Formula & Case & Functional & Remark & Net Ru growth per cycle (200 °C) [atoms/nm²] \\
\hline
thermal atomic layer deposition of Ru on Ru(0001) using RuH2(PF3)4, O3 and H2, pulsed in that order & doses: 10 Pa for 2 s then 100 Pa for 10 s then 100 Pa for 10 s, with 5 s purges & a mean-field microkinetic model on r2SCAN+rVV10//rev-vdW-DF2 (worse than guessing on published processes) & this model missed its lab check; no growth of Ru; that may be false, as this functional puts deposition too far uphill; a gap in growth may be false, as a full layer can jam in the model & 0.00 \\